{"formula": "α-gallium nitride", "case": "Pb substitutional on Ga (PbGa), charge 0, spin 1/2, about C3v symmetry, nucleus: Ga with 4 N at 1.93 to 1.96 Å, 5.26 Å from the atom with the most spin, mean of 3 alike", "xc": "hybrid DFT (HSE06)", "remark": "the isotropic part lacks core polarization", "principal value of A(⁶⁹Ga) closest to zero [MHz]": -12.5, "gallium-69 hyperfine parameter along the principal axis of second-strongest coupling [MHz]": -17.6, "principal value of A(⁶⁹Ga) with the greatest magnitude [MHz]": -18.4}